Within PBE, trigonal LiInTe2 (space group P3m1) is found to have an a-axis lattice constant of 4.572 Å, a unit cell dimension c of 7.472 Å, a calculated density of 4.629 g/cc, an average nearest-neighbor distance of 2.754 Å and a shortest interatomic distance of 2.685 Å. In the lab, LiInTe2 (tetragonal, I-42d) shows a density of 4.87 g/cm³.

orthorhombic PtNiSi2 (space group Pmn2_1) was studied in PBE, where its DOS within ~0.2 eV of EF equals 0.292 states/eV per atom.